{"compound": "(010) In3SbTe3 surface", "space_group": "Cm, #8", "method": "r2SCAN+rVV10", "surface energy σ [J/m2]": 0.44}
{"compound": "Zr3SiC2", "space_group": "P63/mmc", "system": "(10-11) surface", "method": "DFT-r2SCAN", "surface energy σ [J/m2]": 2.10}
{"compound": "(01-1) Ga3OBr5 surface", "space_group": "P-1, #2", "method": "r2SCAN+rVV10", "surface energy σ [J/m2]": 0.15}
{"compound": "(010) Zn2Al3SiAsTe7 surface", "space_group": "Pm, #6", "method": "DFT-r2SCAN", "surface energy σ [J/m2]": 0.44}